First-principles data

When monolayer HfSSe on monolayer SnS2, Se-Hf-S from the bottom, in the stacking halfway between AbC AcB and AbC BaC (sites lettered from the bottom, anions in capitals, strained to a common lattice) is calculated with LDA (remark: not checked against measurements), the energy difference relative to the AbC AcB stacking configuration is 9.20 meV per unit cell, the spacing of the atomic planes bounding the van der Waals gap is 3.000 Å and the potential step (top vacuum minus bottom vacuum) is 62.2 mV.
When a bilayer of HfSSe (S-Hf-Se from the bottom) with its upper layer shifted 5/12 of the cell's long diagonal from AbC CbA stacking (sites lettered from the bottom, anions in capitals, AbC AcB is at 1/3) is calculated with r²SCAN+rVV10 (remark: not checked against measurements), the energy difference relative to the AbC AcB stacking configuration is 6.53 meV per unit cell, the spacing of the atomic planes bounding the van der Waals gap is 3.199 Å and the potential step (top vacuum minus bottom vacuum) is -67.1 mV.
When an AbC CbA-derived PtSSe/PtSe2 bilayer with the upper PtSSe layer translated by 5/12 of the long diagonal, Se-Pt-S from the bottom (sites lettered from the bottom, anions in capitals, strained to a common lattice, AbC AcB is at 1/3) is calculated with r²SCAN+rVV10 (remark: not checked against measurements), the energy difference relative to the AbC AcB stacking configuration is 12.92 meV per unit cell, the spacing of the atomic planes bounding the van der Waals gap is 3.119 Å and the potential step (top vacuum minus bottom vacuum) is -659.2 mV.
We ran HSE06-D3(BJ) on r²SCAN+rVV10 geometries on an antiparallel bilayer of CdI2-type ZnBr2 on PtSe2 in AbC CbA stacking (sites lettered from the bottom, anions in capitals, strained to a common lattice) (remark: not checked against measurements; sensitive to the layer spacing, which this method didn't relax) and found that its energy difference relative to the AbC AcB stacking configuration is 96.15 meV per unit cell.
When AbC/CbA-stacked ZrSSe over SnS2 (Se, Zr and S planes from the bottom up) (sites lettered from the bottom, anions in capitals, strained to a common lattice) is calculated with r²SCAN+rVV10 (remark: not checked against measurements), the energy difference relative to the AbC AcB stacking configuration is 66.55 meV per unit cell, the spacing of the atomic planes bounding the van der Waals gap is 3.729 Å and the potential step (top vacuum minus bottom vacuum) is -37.0 mV.
When an antiparallel bilayer of CdI2-type ZnCl2 on PtS2 in AbC BaC stacking (sites lettered from the bottom, anions in capitals, strained to a common lattice) is calculated with LDA (remark: not checked against measurements), the energy difference relative to the AbC AcB stacking configuration is -0.32 meV per unit cell, the spacing of the atomic planes bounding the van der Waals gap is 2.959 Å, the potential step (top vacuum minus bottom vacuum) is 150.9 mV, the wavenumber of the rigid-layer shear mode is 17.0 cm^-1 and the interlayer breathing frequency ωLB in the rigid-layer model is 32.7 cm^-1.
When an antiparallel bilayer in AbC CbA stacking made of MgBr2 lying on ZrSe2 (sites lettered from the bottom, anions in capitals, strained to a common lattice) is calculated with LDA (remark: not checked against measurements), the energy difference relative to the AbC AcB stacking configuration is 55.56 meV per unit cell, the spacing of the atomic planes bounding the van der Waals gap is 3.650 Å and the potential step (top vacuum minus bottom vacuum) is 153.1 mV.
We ran rev-vdW-DF2 on AbC/CbA-stacked ZrSSe over ZrS2 (Se, Zr and S planes from the bottom up) (sites lettered from the bottom, anions in capitals, strained to a common lattice) (remark: not checked against measurements; sensitive to the choice of valence shells) and found that its energy difference relative to the AbC AcB stacking configuration is 65.26 meV per unit cell and its spacing of the atomic planes bounding the van der Waals gap is 3.521 Å.
When an AbC CbA-derived ZrSSe/ZrSe2 bilayer with the upper ZrSSe layer translated by 7/12 of the long diagonal, S-Zr-Se from the bottom (sites lettered from the bottom, anions in capitals, strained to a common lattice, AbC AcB is at 1/3) is calculated with r²SCAN+rVV10 (remark: not checked against measurements), the energy difference relative to the AbC AcB stacking configuration is 6.80 meV per unit cell, the spacing of the atomic planes bounding the van der Waals gap is 3.167 Å and the potential step (top vacuum minus bottom vacuum) is -100.6 mV.
We ran LDA on AbC/CbA-stacked ZrSSe over SnSe2 (S, Zr and Se planes from the bottom up) (sites lettered from the bottom, anions in capitals, strained to a common lattice) (remark: not checked against measurements) and found that its energy difference relative to the AbC AcB stacking configuration is 51.37 meV per unit cell, its spacing of the atomic planes bounding the van der Waals gap is 3.458 Å and its potential step (top vacuum minus bottom vacuum) is -190.8 mV.